At the DFT-PBE level, Pb_Ba in Ba3W2O9 in R-3c (sublattice concentration 1/6) (remark: doubtful: it includes the strain energy of another functional's geometry) shows a substitution energy of 4.39 eV. At the DFT-r2SCAN level, Cu_Au (5-fold site) in ThAu2Al2 in Cmme (sublattice concentration 1/12) shows a substitution energy of 0.96 eV. At the DFT-PBEsol level, Zr_In in wurtzite InN in P6_3mc (sublattice concentration 1/18) shows a substitution energy of -3.26 eV. At the PET-OMAD-S (machine-learned potential) level, Al_Zn in Li2CdZnP2 in R3m (+2% (0001) biaxial strain ({111} of the parent cubic lattice), 1 out of 4 replaced) shows a substitution energy of 0.03 eV. At the DFT-PBEsol level, Ta substituting for Au in Au in Im-3m (1 in 32) shows a substitution energy of 0.08 eV. At the PET-OMat-S (machine-learned potential) level, Bi_Sn in TiSnS2Te2 in P3m1 (sublattice concentration 1/4) (remark: doubtful: it includes the strain energy of another functional's geometry) shows a substitution energy of 0.40 eV. According to DFT-PBEsol, Ti substituting for Al (next to 4 P) in Al3P2As in P3m1 (1 in 12) has a substitution energy of 0.94 eV. At the DFT (LDA) level, Li_Zn in zinc blende ZnSe in F-43m (sublattice concentration 1/16) (remark: doubtful: it includes the strain energy of another functional's geometry) shows a substitution energy of -0.29 eV.